Computed values

Calculations on Sn substituting for In, with extra H, close to the interface of amorphous Al2O3 with bixbyite-type In2O3(001) (distance to interface 1: 3.7 Å, bixbyite In2O3 side) with r2SCAN (remark: one site in one model; shallow levels aren't counted) yield a stable charge across the gap of bixbyite In2O3 of 2 e.